DFT results

Q: What does PBEsol, with HSE06's band energies give for tetragonal Ba2CuScO4 [P4/mmm]?
A: The weighted electron mobility is 38 cm²/(V s) and the electron mobility along c, where the crystal is tetragonal, trigonal or hexagonal is 10 cm²/(V s).